First-principles data

| Crystal | Case | Functional | Remark | Mean bond length of F bound to 1 cation (at the face with the higher vacuum level) [Å] | Mean Bader charge of F bound to 1 cation (at the face with the higher vacuum level) [e] | Average metal–fluorine bond distance for F bonded to 2 cations on the side with the higher vacuum level [angstrom] | Mean atoms-in-molecules (AIM) charge per F atom bonded to 2 cations at the face whose vacuum level lies higher [e] | Average metal–fluorine bond distance for F bonded to 3 cations on the side with the higher vacuum level [angstrom] | Mean atoms-in-molecules (AIM) charge per F atom bonded to 3 cations at the face whose vacuum level lies higher [e] |
|---|---|---|---|---|---|---|---|---|---|
| m-Hf0.5Zr0.5O2 (-111) slab in vacuum (P21/c, 2 cation layers) | Hf and Zr ordered in alternating planes, 4 × (O → 2 F) per face per 44 Å² surface cell | r²SCAN+rVV10 | not checked against measurements; it may have no barrier to the lower form; only metastable | 1.89 | -0.65 | 2.08 | -0.71 | 2.22 | -0.76 |